[LDA] BaSrW2O8 (space group I-4): mixing enthalpy with respect to I41/a BaWO4 and I41/a SrWO4 = 10.86 meV/atom